polar orthorhombic (Pca21) HfO2 with Sr on 3.12% of the cation sites and compensating vacancies on 1.56% of the O sites ((111) film at -3% biaxial strain, one quasi-random Hf31SrO63 cell, uniform polarization reversal with the polar and spacer layers swapping roles) was studied in r2SCAN+rVV10 (remark: this method missed its lab check; real films switch at far lower fields), where its E$_c$ (intrinsic, max. path slope, forward) equals 11.1 MV/cm and its intrinsic switching field from the maximum slope of the energy path, backward equals 13.2 MV/cm.

3C-SiC (F-43m) with P on 1.56% of the Si sites (7.6×10²⁰ cm⁻³) (periodic array of neutral dopants, at the undoped r2SCAN lattice, no spin-orbit coupling) was studied in TASK on r2SCAN geometries (remark: not checked against measurements), where its Fermi level relative to the conduction band minimum of the undoped host at the same electron concentration with a jellium background equals 0.451 eV.

Within HSE06 on r2SCAN geometries, an extra Cu atom in amorphous Zn2SiO4 (mean over cells' lowest sites) (remark: not checked against measurements; a learned potential made the glass; a charge between them is left out, as it didn't stay on the guest) is found to have a (+1/-1) defect level above the top of the valence band of 3.60 eV.

Within DD-PBE0, amorphous gallium zinc oxide (1:5 Ga:Zn) with one O replaced by N (O site originally coordinated by four Zn atoms at 1.85, 1.94, 2.02 and 2.44 Å) (remark: a learned potential made the glass; not checked against measurements, and a related check on crystals missed; one site in one model; includes a lasting rearrangement of the glass) is found to have a (+1/-1) defect level below the bottom of the conduction band of 1.33 eV and a (+1/-1) defect level above the top of the valence band of 2.28 eV.

Within optB88-vdW//rev-vdW-DF2, Al(CH$_3$)$_3$* dissociation into Al(CH$_3$)$_2$* and CH$_3$* on Br-precovered Mo(110) (5.3 Br/nm²) (lateral cell area: 1.12 nm²) (remark: the same calculation in rev-vdW-DF2 missed its lab check on clean surfaces' barriers; the layer rearranges into a higher form than its reference, and a lower one may exist; an adsorbed state may be short-lived) is found to have an energy barrier for the surface reaction from the adsorbed initial state of 0.24 eV.

Within r2SCAN+rVV10, wurtzite AlN with B on 12.5% of the cation sites and La on 12.5% of the cation sites (stress-free, one quasi-random Al36B6La6N48 cell) is found to have an effective coordination number of Al of 3.9, a mean bond length of aluminum atoms of 1.902 Å, an effective coordination number of La of 4.0, a mean bond length of lanthanum atoms of 2.352 Å, an effective coordination number of B of 3.0 and a mean bond length of boron atoms of 1.495 Å.

Within transition-state theory on optB88-vdW//r2SCAN+rVV10, the reaction HfCl4 → HfCl3* + Cl* at a full inhibitor layer of HCOOH (bound by HCOOH → CHO2* + ½ H2; 7.4 per nm²), less one molecule per cell, on W (110), bare (1.48 nm² supercell, gas pressure 10 Pa) (remark: not checked against measurements; with estimated vibrations) is found to have an Arrhenius activation energy for reaction from the adsorbed state (250 °C) of 1.09 eV, a log10[k(250 °C)/s⁻¹] for the adsorbed precursor state reacting of 2.6, a log k$_b$ (base 10, backward reaction, s⁻¹) at 250 °C of 11.9 and a log10 of the gross forward rate per site in s⁻¹ at 250 °C, not corrected for the reverse reaction of 2.6.

the gas-phase reaction Mg(acac)2(CO) → Mg(acac)2 + CO (acac: acetylacetonato) was studied in ωB97M-V//PBE0-D3(BJ) (remark: not checked against measurements; a ligand is only loosely held), where its bond-breaking enthalpy at 298 K equals 9.4 kJ/mol, its G(products) − G(reactants) at 298 K and 1 bar equals -23 kJ/mol, its G(products) − G(reactants) at 500 K and 1 bar equals -48 kJ/mol and its G(products) − G(reactants) at 700 K and 1 bar equals -73 kJ/mol.

Interstitial Ni in monoclinic HfO2 (space group P21/c) (charge +1, spin 1/2, about Ci symmetry, nucleus: Ni with 4 O at 1.98 to 1.99 Å and 2 Hf at 2.47 to 2.48 Å, part of the defect and with the most spin) was studied in r2SCAN on HSE06 geometries (remark: transition-metal guests' couplings missed their lab check; much of the isotropic part may be the PAW potential's error; the orbital term is left out, and may be large), where its Fermi contact term for ⁶¹Ni equals 131 MHz.

the S dopant in an asymmetrical Σ9 [1$\bar{1}$0] (111)/($\bar{1}$$\bar{1}$5) tilt grain boundary of FCC Cu (A = 1.00 nm² per solute) was studied in GGA-PBEsol (remark: the same calculation in r2SCAN missed its lab check), where its energy change on moving the solute from a substitutional site in bulk Cu to the most stable segregation site equals -0.59 eV.

a free-standing ZrO$_2$ slab (parent phase: polar orthorhombic Pca21, orientation: (101), cation layers: 8) (polar c axis, +3% in-plane biaxial strain, 1 OH⁻ on the P+ face and 1 H⁺ on the P− face per 39 Å²) was studied in r2SCAN+rVV10 (remark: not checked against measurements), where its film-center polar displacement along the bulk polar direction divided by the bulk polar displacement equals 112 %, its in-plane polar displacement of cations relative to anions at the film centre (magnitude) equals 0.175 Å and its cation off-centring towards the positive face, measured relative to the anions at the film centre equals 0.202 Å.

Within HSE06 ΔSCF on r2SCAN+rVV10 geometries, an F atom (in C4F5; bonded to C; F-C 1.36 Å; one of 4 alike) of reacted hexafluorobutadiene (split into C5H3F5 (with CH3 from the slab, with no bond to the surface) and F (on Si)) on amorphous SiO$_2$ surface with Si-CH$_3$ species at an areal density of 4.1 nm⁻² (adsorption density 0.69 nm⁻²) (remark: its lab check passed, but had no case like this; one small patch, and a learned potential made the glass; other products may be lower) is found to have a F 1s binding energy (referenced to the vacuum level of the adsorbate-free surface, calibrated to one measured line) of 692.19 eV.

Within transition-state theory on r2SCAN+rVV10, the ligand transfer F* + TiCl4 → Cl* + TiFCl3, which hands Cl to the added Al atom (originally bonded to 5 F) on α-AlF$_3$(01$\bar{1}$2) with one extra AlF$_3$ formula unit (A = 1.92 nm² per surface cell) (remark: this method missed its lab check on barriers; a higher saddle may lie on the way; a lower path may exist; the barrier may be largely the molecule's release from another site) is found to have a log10 of the rate coefficient in s⁻¹ for crossing the activation barrier from the adsorbed state, 150 °C of -7.7, a log10 of the rate coefficient in s⁻¹ for crossing the activation barrier from the adsorbed state, 250 °C of -3.6 and a log10 of the rate coefficient in s⁻¹ for crossing the activation barrier from the adsorbed state, 350 °C of -0.8.

one added water molecule (whole or as two hydroxyls) in amorphous In-Zn oxide (In:Zn = 1:1) (at a site beside a void where it rests at charge 0 as two hydroxyls, with O bonded to Zn at 1.98 Å, Zn at 2.08 Å, In at 2.32 Å, and O bonded to Zn at 2.03 Å, Zn at 2.03 Å, In at 2.24 Å) was studied in HSE06 (relaxed in HSE06) (remark: a learned potential made the glass; not checked against measurements, and a related check on crystals missed; one site in one model; includes a lasting rearrangement of the glass), where its E$_{2OH}$ − E$_{molecule}$ equals -1.56 eV.

the exchange reaction SiHCl$_3$(g) + Al(C$_2$H$_5$)$_3$(g) → SiHCl$_2$CH$_2$CH$_3$(g) + Al(C$_2$H$_5$)$_2$Cl(g) was studied in PW6B95-D3(BJ)//ωB97X-D3(BJ) (remark: not checked against measurements), where its ΔH‡(298 K) relative to separated reactants on the singlet surface equals 38.8 kJ/mol.

the reaction Al(acac)(CH3)2* → Al(acac)(CH3)* + CH3* on Al/Sc-terminated Al3Sc(111) (acac: acetylacetonate) was studied in RPBE//rev-vdW-DF2, where its energy of the activated complex relative to the reactant in the gas phase equals 1.34 eV.